First-principles data

We ran r2SCAN's bands fitted to HSE06's (with spin-orbit coupling) on PbTe (P6₃/mmc, No. 194) (temperature: 600, bands: hse06, doping: 20) and found that its Eg used (HSE06+SOC, < 0 for band overlap) is 0.02 eV.

We ran r2SCAN+rVV10 on TlPt₂Se₃ (R-3m, No. 166) and found that its V/N is 23.8 Å³/atom.

We ran r2SCAN+rVV10 on Be(BF4)F (Cc) and found that its V/N is 11.3 Å³/atom.

When Cd₂ZnTeO₆ (R3, No. 146) is calculated with DD-r2SCANH with spin-orbit coupling, the calculated bandgap is 3.60 eV.